| crystal | space group | system | method | remark | shortest interatomic distance from Bi in the bulk crystal (charge state 0) [Å] | Löwdin atomic charge on Bi in the bulk (q = 0) [e] | ΔV_rel (bulk, q = 0) [Å^3] |
|---|---|---|---|---|---|---|---|
| gallium arsenide | F-43m | Bi on As's site at the Ga core of the Lomer edge dislocation, Burgers vector 1/2⟨110⟩, line along ⟨110⟩, glide plane (001), core structure: 5/7 ring, one defect per 16.0 Å of line | r2SCAN meta-GGA | the crystal between the cell's cores is strongly sheared | 2.64 | 0.20 | 15.7 |